Formula & Symmetry & System & Functional & Remark & Result \\
\hline
In$_{2}$CrVO$_{6}$ & R3 & - & r2SCAN+U and HSE06 & signs depend on the cell's orientation & piezoelectric strain constant d11 -5.3 pC/N; piezoelectric strain constant d14 5.6 pC/N; piezoelectric strain constant d15 -15.1 pC/N; piezoelectric strain constant d22 -4.6 pC/N; piezoelectric strain constant d31 -1.9 pC/N; piezoelectric strain constant d33 8.2 pC/N \\
Rb3FeO3 & C2/m & - & r2SCAN+U & - & net magnetic moment μ 0.00 μB/atom \\
hexagonal tungsten bronze-type AlF$_{3}$ & - & - & DFT (r2SCAN) & - & highest lattice vibrational frequency 797 cm⁻¹; highest zone-centre LO frequency 797 cm⁻¹; average phonon frequency ⟨ω⟩ 388 cm⁻¹; Debye temperature from the mean phonon frequency 745 K; max. phononic bandgap width 0 cm⁻¹; zero-point vibrational energy 72.2 meV/atom \\
BiGaO$_{2}$S & P4mm & n-type conduction & HSE06+SOC & - & Seebeck coefficient at 300 K and a carrier concentration of 1e+18 cm⁻³ -357 uV/K; Seebeck coefficient at 300 K and a carrier concentration of 1e+19 cm⁻³ -170 uV/K; Seebeck coefficient at 300 K and a carrier concentration of 1e+20 cm⁻³ -49 uV/K \\
cubic SrMnO$_{3}$ & - & at 300 K & r2SCAN+U & - & phonon thermal conductivity (κ$_{ph}$) 8.3 W m-1 K-1; κ$_{L}$ (isotopically pure) 8.3 W m-1 K-1; κ$_{ph}$ with boundary scattering for 100 nm grains 7.0 W m-1 K-1; lattice contribution to the thermal diffusivity 2.7 mm²/s; constant-volume volumetric heat capacity ρc_v 3.02 MJ/(m³ K); heat-capacity-weighted anharmonic linewidth (% of frequency) 3.6 \\
BaMg$_{2}$V$_{2}$O$_{8}$ & I4$_{1}$/acd & at 600 K & DFT (r2SCAN) & - & cubic-to-harmonic force ratio in percent at classical thermal displacements 21; percentage contribution of four-phonon processes to the scattering of heat-carrying phonons 10; off-diagonal contribution to lattice thermal conductivity in percent 45 \\
CaMnO2 & Pmmn & at 300 K & r2SCAN+U & - & upper cut-off frequency enclosing 50% of the integrated spectral thermal conductivity κ(ω) 69 cm⁻¹; upper cut-off frequency enclosing 90% of the integrated spectral thermal conductivity κ(ω) 292 cm⁻¹ \\
Fe2PdO5 & C2/c & - & r2SCAN+U & - & constant-volume specific heat (Cv, 298 K) 0.499 J/(g K) \\
Na$_{4}$TiO$_{4}$ & P$\bar{1}$ & - & DFT (r2SCAN) & - & calculated min. direct gap 4.03 eV \\
Fe$_{2}$(C$_{2}$O$_{4}$)(HPO$_{4}$)$_{2}$·2H$_{2}$O & P$\bar{1}$ & - & r2SCAN+U+rVV10 & - & vibrational Helmholtz free energy at 50 K 148 meV/atom; vibrational Helmholtz free energy at 100 K 147 meV/atom; vibrational Helmholtz free energy at 200 K 141 meV/atom; vibrational Helmholtz free energy at 298 K 130 meV/atom; vibrational Helmholtz free energy at 600 K 69 meV/atom; vibrational Helmholtz free energy at 1000 K -57 meV/atom \\
SrHf(AsO$_{4}$)$_{2}$ & C2/m & n-type conduction & HSE06+SOC & - & Seebeck coefficient at 300 K and a carrier concentration of 1e+18 cm⁻³ -530 uV/K; Seebeck coefficient at 300 K and a carrier concentration of 1e+19 cm⁻³ -336 uV/K; Seebeck coefficient at 300 K and a carrier concentration of 1e+20 cm⁻³ -162 uV/K; Seebeck coefficient at 300 K and a carrier concentration of 1e+21 cm⁻³ -37 uV/K \\
GeSb$_{2}$Te$_{4}$ & Pbam & - & r2SCAN+SOC & The undoped crystal's own electrons and holes change the coefficient by 10 μV/K or more up to 10¹⁸ per cm³ at 300 K, up to 10²⁰ at 600 K and up to 10²⁰ at 900 K, and the second set's often at heavier doping and lower temperature too. Those values, of which some even have their sign reversed, hang on the gap, and on giving electrons and holes the same relaxation time. r2SCAN usually makes a gap too narrow. HSE06 gives these bands a gap of 0.38 eV & thermoelectric power of the undoped crystal at 300 K with density-of-states scattering -268 uV/K; thermoelectric power of the undoped crystal at 600 K with density-of-states scattering -138 uV/K; thermoelectric power of the undoped crystal at 900 K with density-of-states scattering -92 uV/K \\
MnV4Se8 & F-43m & - & r2SCAN and HSE06 & - & high-frequency dielectric constant 14.7; ε$_{ion}$ 1.36; refractive index 3.83; linear birefringence 0.000; sub-bandgap reflectance 0.343; electronic polarizability α$_{e}$ 54.0 Å³ per formula unit \\
NaInO$_{2}$ & R$\bar{3}$m & p-type carriers & HSE06+SOC & - & Seebeck coefficient at 300 K and a carrier concentration of 1e+18 cm⁻³ 832 uV/K; Seebeck coefficient at 300 K and a carrier concentration of 1e+19 cm⁻³ 634 uV/K; Seebeck coefficient at 300 K and a carrier concentration of 1e+20 cm⁻³ 437 uV/K; Seebeck coefficient at 300 K and a carrier concentration of 1e+21 cm⁻³ 245 uV/K \\
CaAu$_{5}$ & F$\bar{4}$3m & - & DFT (r2SCAN) & - & Ca phonon band center 143 cm⁻¹; Au phonon band center 79 cm⁻¹ \\
HgAl$_{2}$S$_{4}$ & I$\bar{4}$ & - & DFT (r2SCAN) & - & refractive index for light polarized perpendicular to the c axis 2.323; refractive index n$_{c}$ (E ∥ c) 2.235 \\
Sr$_{3}$PbNiO$_{6}$ & R$\bar{3}$c & - & r2SCAN+U & - & root-mean-square displacement of Sr along one axis at 298 K 0.077 Å; root-mean-square displacement of Pb along one axis at 298 K 0.063 Å; root-mean-square displacement of Ni along one axis at 298 K 0.067 Å; root-mean-square displacement of O along one axis at 298 K 0.084 Å \\
defect chalcopyrite HgIn$_{2}$Te$_{4}$ & - & - & r2SCAN and r2SCAN+rVV10 & - & refractive index for light polarized perpendicular to the c axis 3.127; refractive index n$_{c}$ (E ∥ c) 3.096 \\
YCuF$_{5}$ & C2/c & at 300 K & DFT (r2SCAN) & - & median phonon mean free path for heat conduction 4.4 nm; median group velocity v$_{g}$ of the heat carriers 2.7 km/s; median lifetime of the phonons responsible for heat conduction 1.6 ps \\
Cs$_{2}$S & Pnma & - & r2SCAN+rVV10 and r2SCAN & - & frequency of the strongest IR mode 137 cm⁻¹; highest infrared intensity among the vibrational modes 182 km/mol; sum of IR intensities 583 km/mol; ω$_{LO}$,max 214 cm⁻¹ \\
In$_{3}$AsTe$_{3}$ & Cm & - & r2SCAN+rVV10 & may be too low, without LO-TO splitting & highest lattice vibrational frequency 222 cm⁻¹ \\
YAgSe$_{2}$ & P2$_{1}$2$_{1}$2$_{1}$ & - & DFT (r2SCAN) & - & root-mean-square displacement of Ag along one axis at 0 K 0.054 Å; root-mean-square displacement of Y along one axis at 0 K 0.042 Å; root-mean-square displacement of Se along one axis at 0 K 0.044 Å \\
γ-Ca$_{2}$SiO$_{4}$ & Pnma & n-type conduction & HSE06+SOC & - & Seebeck coefficient at 300 K and a carrier concentration of 1e+18 cm⁻³ -417 uV/K; Seebeck coefficient at 300 K and a carrier concentration of 1e+19 cm⁻³ -225 uV/K; Seebeck coefficient at 300 K and a carrier concentration of 1e+20 cm⁻³ -74 uV/K \\
BaSn$_{2}$S$_{5}$ & Pccn & at 600 K & r2SCAN+rVV10 & - & phonon thermal conductivity (κ$_{ph}$) 0.93 W m-1 K-1; κ$_{L}$ (isotopically pure) 0.94 W m-1 K-1; κ$_{ph}$ with boundary scattering for 100 nm grains 0.80 W m-1 K-1; lattice contribution to the thermal diffusivity 0.58 mm²/s; constant-volume volumetric heat capacity ρc_v 1.60 MJ/(m³ K); heat-capacity-weighted anharmonic linewidth (% of frequency) 5.0 \\